## Co(0001) on CdF2(111) (fluorite structure)
r2SCAN+rVV10 results
remark: this method failed a lab check: a work of adhesion's change between two substrates
work of separation W_sep: 0.89 J/m^2
Wad (capped at 2γ_metal): 0.89 J/m^2
contact angle: 131 °

## R-3m RbDyO2(0001) on Pnnm FeAs2(001)
r2SCAN+rVV10 with HSE06 band edges results
remark: 4f levels left out
valence band offset ΔEv (positive if lower in FeAs₂): -0.19 eV
conduction band offset ΔEc (positive if lower in FeAs₂): 3.52 eV

## HfSi₂ on a H-terminated diamond(100) substrate
r²SCAN results
interface energy: 1.75 J/m^2

## P-4m2 Ga2AsP(100) [zincblende (110)] on F-43m GaP(110)
r2SCAN+rVV10 with dielectric-dependent hybrid r2SCAN band edges results
remark: not checked against measurements
valence band offset ΔEv (positive if lower in GaP): 0.36 eV
conduction band offset ΔEc (positive if lower in GaP): -0.10 eV

## ErSb(100)/Ba₄Ta₂O₉(0001) stack
r2SCAN+rVV10 with HSE06 band edges results
remark: this method failed a lab check: a barrier's change between two metals on one substrate; 4f levels left out
electron barrier height: 4.74 eV
hole barrier height: 0.86 eV

## Ta2Ni on Ge(001)
r2SCAN with HSE06 band edges results
remark: this method failed its lab check
electron barrier height: 0.59 eV
hole barrier height: 0.06 eV

## Pnma SrV2O6(100) on P-3m1 HfS2(0001)
r2SCAN+rVV10 with HSE06 band edges results
valence band offset ΔEv (positive if lower in HfS₂): -3.38 eV
conduction band offset ΔEc (positive if lower in HfS₂): -1.02 eV

## crystalline Al3Ta on amorphous Al2O3 with 7 O/nm² between them
r²SCAN results
remark: a learned potential made the glass; this method failed its lab check
eWF: 3.661 eV

## Ta(110) on top of BaNiO₃(112̄0)
r2SCAN+rVV10 results
remark: this method failed a lab check: work of separation
work of separation W_sep: 5.15 J/m^2

## Cu(111)–InTaO₄(010) interface
r2SCAN+rVV10 results
equilibrium interface separation deq: 1.87 Å

## AuSn(101̄1) on top of cubic GeTe(100)
r2SCAN+rVV10 results
remark: this method failed a lab check: work of separation
work of separation W_sep: 0.88 J/m^2

## LaPd3 on Si(001)
r²SCAN results
interface energy: -0.45 J/m^2

## SnSe(100) [Pnma]/ZnTe(110) interface
r2SCAN+rVV10 with HSE06 band edges results
valence band offset ΔEv (positive if lower in ZnTe): 0.55 eV
conduction band offset ΔEc (positive if lower in ZnTe): -0.51 eV

## Re on a H-terminated diamond(110) substrate
r²SCAN results
interface energy: 1.98 J/m^2

## GaAs0.625P0.375/Al0.25Ga0.75P on GaAs0.625P0.375(110)
HSE06 + spin-orbit coupling results
conduction band offset ΔEc (positive if lower in GaAs₀.₆₂₅P₀.₃₇₅): -0.138 eV
valence band offset ΔEv (positive if lower in Al₀.₂₅Ga₀.₇₅P): 0.402 eV
computed energy gap of GaAs₀.₆₂₅P₀.₃₇₅: 1.818 eV
computed energy gap of Al₀.₂₅Ga₀.₇₅P: 2.082 eV

## K₂PtCl₄(111)/BiOBr(001) interface
r2SCAN+rVV10 with HSE06 band edges results
valence band offset ΔEv (positive if lower in BiOBr): 1.51 eV

## ZnSnSb₂(100)/AgInTe₂(001) interface, lattice match 2
r2SCAN+rVV10 with HSE06 band edges results
remark: not checked against measurements
valence band offset ΔEv (positive if lower in AgInTe₂): 0.27 eV
conduction band offset ΔEc (positive if lower in AgInTe₂): -0.16 eV

## Y₂SiO₅(201̄)/BeF₂(101̄1) interface
r2SCAN+rVV10 with HSE06 band edges results
valence band offset ΔEv (positive if lower in BeF₂): 3.42 eV
conduction band offset ΔEc (positive if lower in BeF₂): -1.08 eV

## Ag(001)–PtCoO₂(112̄0) interface
r2SCAN+rVV10 results
work of separation W_sep: 1.82 J/m^2
Wad (capped at 2γ_metal): 1.82 J/m^2
contact angle: 66 °
equilibrium interface separation deq: 2.05 Å

## CoSi2 on Si(110), with segregated Te
r²SCAN results
interface energy: 1.30 J/m^2

## Ti₂AlN on an In₂AsP(001) substrate
r²SCAN results
interface energy: -0.67 J/m^2

## Cu₃Al(001) on top of GeAsSe(001)
r2SCAN+rVV10 results
remark: this method failed a lab check: work of separation
work of separation W_sep: 0.62 J/m^2

## I41/amd Sn(110) on Fddd SrN6(011)
r2SCAN+rVV10 results
d_min (film–substrate): 3.21 Å
interfacial dipole shift: 0.10 eV

## BaHCl(001) on top of MgSe₂(100)
r2SCAN+rVV10 results
work of separation W_sep: 0.68 J/m^2
d_min (film–substrate): 2.67 Å
interfacial dipole shift: -1.45 eV